Formula; Space group; Theory; Remark; Energy of mixing from Ga2Al3P2Sb3 and Ga2In3P2Sb3 in the R3m structure [meV/atom]
In5AlGa4P4Sb6; Cm, no. 8; r²SCAN; -; -2.150
In3Al3Ga4P4Sb6; Cm, no. 8; optPBE-vdW; doubtful: it includes the strain energy of another functional's geometry; -0.528